Computed values

We ran HSE on oxygen vacancy near the HfO<sub>2</sub>/Si(001) interface (6.5 Å into the amorphous HfO2 from interface 1, the upper (001) face of Si against HfO2, total charge 0, reaction: the O vacancy + H2 → 2 H on its cations) (remark: one path at one site in one model; the H2 is bound to the site; a doubtful saddle; no saddle lies above both ends; not checked against measurements) and found that its transition-state energy relative to the isolated neutral site and gas-phase H<sub>2</sub> is 0.77 eV. When HCOOH adsorbate on a fluorinated anatase TiO<sub>2</sub>(101) slab with 5.2 nm⁻² terminal F and 5.2 nm⁻² bridging F (molecularly adsorbed at 0.86 per nm²) is calculated with HSE06-D3//r2SCAN+rVV10 (remark: not checked against measurements), the adsorption energy, negative when adsorption is favourable is -0.40 eV. When Ta(CH3)3Cl2 adsorbed on Al-terminated Al3Ta(110) precovered with 17.2 H per nm² (1.4 nm² cell) is calculated with rev-vdW-DF2 (remark: this method missed its lab check on clean surfaces; the surface itself rearranges; the layer rearranges into a higher form than its reference, and a lower one may exist; the search may have missed a lower arrangement of the layer; may include a further rebuilding of the surface), the surface binding energy of the adsorbate, E<sub>b</sub> (negative if bound) is -0.69 eV and the weakening of adsorption relative to the clean surface (positive if weaker) is -0.12 eV. We ran a collision-limit estimate on PBE0-D3(BJ) on the gas-phase reaction InMeF2 → InMeF + F (remark: not checked against measurements) and found that its log10 of the upper-bound first-order rate constant (s⁻¹) in the high-pressure limit at 200 °C is -32.3, its log10 of the upper-bound first-order rate constant (s⁻¹) in the high-pressure limit at 300 °C is -23.7 and its log10 of the upper-bound first-order rate constant (s⁻¹) in the high-pressure limit at 400 °C is -17.6.